First-principles data

MnP-type IrSi in Pnma by r²SCAN → average DOS within approximately ±0.2 eV of the Fermi level 0.356 states/eV per atom
orthorhombic GeSi3O8 in Pmmm, +0.8% biaxial strain parallel to (001) by PBEsol → V/N 8.4 Å³/atom
monoclinic Co-Ni-Al compound CoNiAl2 in P2/m, -0.75% biaxial strain parallel to (010) by PBE → average DOS within approximately ±0.2 eV of the Fermi level 0.703 states/eV per atom, mean carrier speed at the Fermi energy 3.396 10⁵ m/s, degree of spin polarisation around EF -35.19 %, largest local magnetic moment (spin contribution) 0.663 μB, strain energy 1.093 meV atom⁻¹, mean biaxial stress (tension positive) -1.885 GPa
Sn2Ge3Si3 in Pm by r2SCAN+rVV10 → calculated E_gap 0.00 eV
AlSb in F-43m, +0.8% biaxial strain in the (001) plane by TPSS → strain energy 0.923 meV atom⁻¹, mean biaxial stress (tension positive) 0.631 GPa
SnSi7C8 in R3m by PET-MAD-S 1.6 (machine-learned potential) (remark: without LO-TO splitting) → maximum zone-center phonon frequency (no LO-TO splitting) 922 1/cm
Hf2ZrCN2 in Imm2 by PW91 → V/N 12.2 Å³/atom
TiBiFe2O6 in R3 by CHGNet 0.3.0 (machine-learned potential) → arithmetic mean of the Voigt and Reuss shear moduli 34.28 GPa, VRH-averaged elastic modulus E 93.22 GPa, elastic stiffness c11 187.1 GPa, elastic stiffness c12 108.4 GPa, elastic stiffness c13 78.33 GPa, elastic stiffness c33 126.3 GPa